A surface Mo atom (bonded to 10 Mo, and to S of the adsorbate; level with the adsorbate-free surface's top heavy atom) beside intact adsorbed thiophene on pristine molybdenum (110) substrate (coverage 0.89 per nm²) was studied in r2SCAN on r2SCAN+rVV10 geometries (remark: at best metastable, as a reacted form is lower), where its Mo Bader charge (ground state) equals 0.20 e and its Q_Bader of Mo (final state, incl. core-hole charge) equals -0.24 e.
Within harmonic transition-state theory on RPBE//rev-vdW-DF2, the elementary step CH3CO* + * → CH3* + CO* on Ru(0001) is found to have a log10(kf/s⁻¹) at 200 °C of 1.7, a log10(kf/s⁻¹) at 300 °C of 3.6, a log10(kf/s⁻¹) at 400 °C of 4.9 and a log10 of the reverse rate constant in s⁻¹ at 300 °C, per site at unit coverages of -3.1.
P segregant at the N-terminated Rh(111)/WC-type TaN(0001) coincidence interface (substituting on the most open Rh site, one solute atom per 1.00 nm², matched at 16:13 surface cells, rotated by 13.9°, TaN strained by 1.5% and 1.5%) was studied in r2SCAN (remark: not checked against measurements; an idealized interface, with no sites tried inside the TaN), where its segregation energy relative to a substitutional site in bulk Rh (negative = favorable segregation) equals -0.20 eV.
Within r2SCAN, Zr5CdPb3 (P63/mcm) (r2SCAN structure) is found to have an average carrier speed at the Fermi level of 3.31 ×10⁵ m/s.
gas-phase dissociative attachment (e + SnF(OH)2 → OH + SnF(OH)⁻) was studied in PBE0-D3(BJ)//ωB97X-D3(BJ) (remark: not checked against measurements), where its thermodynamic threshold energy at 0 K equals 0.85 eV.
a two-atom system of uncharged Sb and Cs in free space (lowest electronic state found, spin-unrestricted) was studied in scalar-relativistic LDA (remark: unlike r2SCAN's), where its excess of α over β electrons at an interatomic distance of 0.6 Å equals 2, its excess of α over β electrons at an interatomic distance of 0.9 Å equals 2 and its excess of α over β electrons at an interatomic distance of 2.6 Å equals 0.00.
thermal ALD of Rh on Rh(211) from Rh(C2H4)2(acac), then HCOOH (doses: 10 Pa for 2 s then 100 Pa for 10 s, with 5 s purges, acac: acetylacetonate) was studied in a mean-field microkinetic model on optB88-vdW//rev-vdW-DF2 (worse than guessing on published processes) (remark: this model missed its lab check; every site acts as a step edge in the model; the model has no sink for the precursor's carbon, so any that stays limits growth; no growth of Rh, with solid C favoured; that may be false, as this functional puts deposition too far uphill; not yet steady), where its net number of Rh atoms deposited per unit area per cycle at 100 °C equals 0.0084 atoms/nm².
Within r2SCAN-D4//ωB97X-D3(BJ), the gas-phase dissociation Ir(allyl)2 → Ir(allyl) + allyl (remark: not checked against measurements) is found to have a bond cleavage energy at 0 K of 3.62 eV.
The reaction Al* + 3 F* + PMe3(g) → Al vacancy + AlF3(PMe3)(g) at a top Al atom (originally bonded to 4 F and 2 O) on amorphous AlOF (in a rebuilt form of the surface, 1.39 nm² cell) was studied in ωB97M-V//r2SCAN+rVV10 (remark: not checked against measurements; one site of one small amorphous model), where its overall reaction energy per atom removed equals 3.87 eV.
The reaction O-H* + Ru(C6H6)(chd) → O-Ru(chd)(C6H6·H)* (Ru(C6H6)(chd) = (benzene)(1,3-cyclohexadiene)ruthenium) on model SiOCH: methylated a-SiO2, 2.8 Si-CH3 nm⁻², 1.4 OH nm⁻² (1.45 nm² cell) was studied in ωB97M-V//r2SCAN+rVV10 (remark: r2SCAN+rVV10 missed its lab check on barriers; a higher saddle may lie on the way; a lower path may exist; one patch of a glass that a learned potential made; the slab may have a lower form), where its activation barrier relative to the adsorbed state equals 2.01 eV and its apparent activation energy relative to the separated reactants equals 1.10 eV.
solid Mo2(O2CCF3)4 (molecular crystal, space group P-1, 1 formula unit per primitive cell) was studied in rev-vdW-DF2, where its mean bond length ⟨d(Mo–O)⟩ equals 2.097 Å, its mean bridged Mo-Mo distance equals 2.127 Å, its closest intermolecular O···O contact equals 2.77 Å, its closest intermolecular F···F contact equals 2.75 Å, its intermolecular d_min(F···C) equals 3.06 Å and its intermolecular d_min(Mo···O) equals 2.71 Å.
The etch step HCl(g) → Cl (on 2 Hf) + H (on 1 O) (HCl splitting its H-Cl bond, starting over Hf and O) on m-HfO2(001), clean surface (1.06 nm² cell) was studied in HSE06-D3(BJ)//r2SCAN+rVV10 (remark: not checked against measurements; other bonds change too; the surface is metastable, as it has a lower form), where its reaction energy of the same dissociation from separated reactants to the lowest-energy product found (bonding may differ from the equation) equals -3.17 eV.